Within r2SCAN, HgZn5Se6 [P3m1] is found to have a lowest zone-center optical phonon frequency (negative if imaginary) of 20.57 cm-1, an average κ_L at 300 K of 2.474 W m⁻¹ K⁻¹, a κ_lat ⊥ c at 300 K of 3.373 W m⁻¹ K⁻¹ and an average lattice thermal conductivity of the isotopically pure crystal at 300 K of 2.586 W m⁻¹ K⁻¹. Within r2SCAN, Be₃MgSeTe₃ [R3m] is found to have a lowest zone-center optical phonon frequency (negative if imaginary) of 38.97 cm-1.